DFT-r2SCAN predicts that Au12Ge (gold germanide) (Im-3) has a field gradient Vzz (Au) of 5.99 ×10²¹ V/m², a field gradient's asymmetry (Au) of 0.18, a quadrupole coupling size (Au) of 79.2 MHz and a highest NQR line (Au) of 39.8 MHz. r²SCAN+SOC predicts that LaFe2SiP (I4mm) has a magnetic anisotropy constant of 0.54 MJ/m³ and a magnetic anisotropy energy of 0.14 meV per magnetic atom. DFT-r2SCAN predicts that recoil-free γ-ray resonance absorption by iridium-193 in ScNiIr2B (scandium nickel iridium boride) (P4/mmm) has a quadrupole splitting (Ir) of -3.14 mm/s, a field gradient Vzz (Ir) of -19.1 ×10²¹ V/m² and a field gradient's asymmetry (Ir) of 0.65. r²SCAN with HSE06 band edges gives the point defect N_O in Hf2ON2 (P1) (1a position (0.22, 0.74, 0.21), optimal growth conditions for forming this defect) (remark: further charges may be stable) a formation energy with Fermi level at valence band top (charge -1) of 1.96 eV. DFT-r2SCAN predicts that recoil-free γ-ray resonance absorption by osmium-189 in V2Os2Al intermetallic (I4/mmm) has a quadrupole coupling (Os) of -2.77 mm/s, a field gradient Vzz (Os) of -3.90 ×10²¹ V/m² and a field gradient's asymmetry (Os) of 0.00. r²SCAN+SOC gives MnBr2 (R-3m) an orbital moments (spins along c, Mn) of 0.012 μB, an orbital moments (spins along c, Br) of 0.002 μB, an orbital moments (spins along a, Mn) of 0.012 μB and an orbital moments (spins along a, Br) of 0.003 μB. r²SCAN+rVV10 predicts that LiBa2Pt (R3m) has an energy above hull of 31 meV/atom, a cohesive energy of 3.52 eV/atom, a states at Fermi level of 0.35 per eV per atom, an unenhanced Sommerfeld coefficient of 3.32 mJ/(mol K²) and a density of 5.46 g/cm³. DFT-r2SCAN predicts that Ba3Sr2Ga2 intermetallic (C2/m) has a quadrupole coupling size (Ga) of 29.8 MHz and a highest NQR line (Ga) of 15.9 MHz.